{"compound": "OH-terminated α-cristobalite SiO2(101) (4.9 single silanols/nm²)", "system": "etch step (*O)2SiF2 + HF(g) + NH3(g) → (*O)SiF3 + *OH + NH3(g) (HF breaking the Si-O back bond, with NH3 as the proton's relay; once the site has reacted with 1 HF), in-plane supercell area: 1.63 nm2", "method": "ωB97M-V//r²SCAN+rVV10 with a CCSD(T) cluster correction", "remark": "not checked against measurements", "reaction energy at infinite separation of both reactants and products [eV]": -0.30, "reaction energy with products still adsorbed, relative to the separated reactants [eV]": -0.96, "energy to desorb the gaseous product [eV]": 0.66}
{"compound": "a-Si:H with 10 at.% H (H12Si108 model)", "system": "reaction Si-Si + CH3OH → Si-OCH3 + H-Si of one molecule with one Si-Si bond, Si bonded to 4 Si is attacked and Si bonded to 4 Si leaves, its back bonds at 102°, 104° and 135° to the one 2.47 Å bond chosen for a low TS", "method": "r²SCAN on r²SCAN+rVV10 geometries", "remark": "barely checked against measurements; a learned potential made the glass; other bonds change too; probably about 0.2 eV too low, to judge by coupled cluster on molecules; the highest of 3 saddles; includes the molecule's move from another atom, where it may react more easily", "reaction barrier measured from the molecule's most stable state beside the bond [eV]": 0.98}